Calculated properties

According to ωB97M-V//r2SCAN+rVV10, atomic F adsorbed on α-quartz SiO2(10-10) with 7.6 vicinal silanols per nm² (0.76 adsorbates per nm²) (remark: the same calculation in r2SCAN+rVV10 missed its lab check) has an adsorption energy (negative if bound) of -0.53 eV and an adsorption energy (against half a free F2 molecule) of 0.28 eV.
At the RPBE-D3//r2SCAN+rVV10 level, TiBr4 on Si(100)-(2×1) with each dimer atom capped by a single Cl (molecular adsorbate, areal density 0.85 nm⁻²) (remark: not checked against measurements) shows an adsorption energy (negative if bound) of -0.34 eV.